Computed values

We ran RPBE-D3//r2SCAN+rVV10 on HBr adsorbate on a substrate-free MoSe₂ monolayer (intact molecule, surface coverage 0.66 nm^-2) (remark: not checked against measurements) and found that its adsorbate binding energy Eb (more negative = stronger binding) is -0.22 eV.
We ran r²SCAN on vacant O site near the boundary between non-crystalline Al₂O₃ and non-crystalline SiO₂ (depth in a-Al₂O₃ = 2.6 Å, relative to interface 1) (remark: one site in one model; one charge is only metastable; the glass itself may hold the carrier; includes a wider rearrangement of the stack; the same calculation in HSE06 missed its lab check) and found that its (0/-1) charge transition level above the a-Al₂O₃ VBM is 4.60 eV.